Simulation summary

Compound & Space group & Functional & Remark & Heat of formation [eV/atom] \\
\hline
K₂CdThTeS₃ & No. 6 & PET-MAD-S 1.6+D3(BJ) (machine-learned potential) & - & -1.6 \\
SrCaZnAs2 & Cmc21 & PET-OMat-S (machine-learned potential) & - & -1.0 \\
RbIn₂ & No. 74 & DFT-LDA & - & -0.2 \\
BaHfSb2 & R-3m & DFT (PBEsol) & - & -0.8 \\
BaMgPdCd & No. 160 & r2SCAN meta-GGA & - & -0.4 \\
Ga4AlPAs4 & R3m & DFT (PBEsol) & - & -0.4 \\
LiZnPSe₄ & No. 82 & DFT-LDA & - & -0.5 \\
MgHfSb & No. 129 & rev-vdW-DF2 & - & -0.4 \\
Ag₂UO₄ & No. 139 & BLYP & doubtful: it includes the strain energy of another functional's geometry & -1.9 \\
AlZr₃ & No. 25 & r2SCAN meta-GGA & - & -0.2 \\
KNa₄CuO₂Se & No. 123 & MACE-MPA-0 (machine-learned potential) & - & -1.2 \\
InAlAsSb & P2221 & GAM & - & 0.1 \\
Cs₄TlBr₅ & No. 79 & DFT-LDA & doubtful: it includes the strain energy of another functional's geometry & -1.8 \\
RuRh₃Al₄ & No. 47 & SevenNet-l3i5 (machine-learned potential) & - & -1.0 \\
SrMgO₄ & No. 5 & PBEsol+D3(BJ) & doubtful: it includes the strain energy of another functional's geometry & -1.9 \\
CaPb₄Se₅ & No. 87 & PET-OMat-S (machine-learned potential) & - & -0.9 \\